DFT results

At the DFT (r2SCAN) level, an O atom (bonded to 1 In and 2 Ga at 1.83 to 2.27 Å) in a-InGaZnO4 at a low density of 4.75 g/cm³ (defect-free, quenched sample 3) (remark: such values missed their lab check; a learned potential made the glass) shows a ¹⁷O C_Q of 5.00 MHz and an EFG tensor asymmetry of 0.41.